Compound, Space group, Functional, Cell volume per atom [Å3/atom]
CSi2, P-3m1, LDA, 14.7